Computed values

Calculations on In7GaP2As6 in Pmm2 with B3LYP yield a calculated band gap of 0.85 eV.
Calculations on SnAu2SbBi2 in Cm (at 4 GPa) with HISS+SOC yield a calculated band gap of 0.00 eV.
With HSE06, we obtain for Sr4AuZn3 in Pmm2 (biaxially strained by -1% in the (001) plane) a density of states within about 0.2 eV of the Fermi level of 0.674 states/eV per atom, an energy relative to the unstrained cell of 0.675 meV/atom and a mean in-plane stress, positive in tension of -0.418 GPa.
With HSE06+D3(BJ), we obtain for C10H7Sb3 in P-1 (pressure: 3 GPa) a calculated smallest direct gap of 0.325 eV.
With PBEsol, we obtain for CoIr2PdGe4 in Pm a density of 11.73 g/cm³, a mean distance to the nearest neighbour of 2.418 Å, a lattice constant a of 5.496 Å, a lattice constant b of 3.484 Å, a lattice constant c of 6.213 Å and a β of the conventional cell of 90.32 °.
With LDA, we obtain for Ca4AgGeN2 in Amm2 a density of states within about 0.2 eV of the Fermi level of 0.184 states/eV per atom.
With PBEsol, we obtain for Zn5Se4Te in P3m1 a hole mass (harmonic mean over directions) of 0.264 m_e.
Calculations on LuMgF5 in C2/c with PBEsol yield a hole mass (harmonic mean over directions) of 4.435 m_e.
Calculations on Sn2H4O2SSe in Pc with mBEEF (remark: doubtful: it includes the strain energy of another functional's geometry) yield a formation energy of -0.27 eV/atom.
With HSE06, we obtain for GaVSe4 in P1 a magnetic moment of 0.17 μB/atom.
With HSE06, we obtain for Sr4As2ClBr in P1 a volume of 32.5 Å³/atom.
Calculations on La4PSe3 in I4/mmm (biaxially strained by +0.75% in the (001) plane) with r²SCAN+D3(BJ)-ATM yield a density of states within about 0.2 eV of the Fermi level of 0.495 states/eV per atom.
With r2SCAN, we obtain for Co3CuAl4 in P2/m (uniaxial strain ε = +2.4% along [001]) a longest distance from Co to its first shell of neighbours of 2.938 Å and a mean transverse strain of -0.472 %.
With PBEsol+SOC, we obtain for L12 Fe3Ga in Pm-3m (spin-parallel state) a density of states within about 0.2 eV of the Fermi level of 0.559 states/eV per atom, a largest spin moment on one atom of 2.305 μB and a largest orbital moment on one atom, in size of 0.061 μB. In experiments on Fe3Ga (Fm-3m), the ordered moment is 2.18 μB (for Fe, 298 K, site D).
Calculations on Hf5Sc2N3 in R-3m with r2SCAN yield a volume of 16.3 Å³/atom.
With MACE-MPA-0 (machine-learned potential), we obtain for Ti2Mo5 in R-3m a formation energy of -0.15 eV/atom.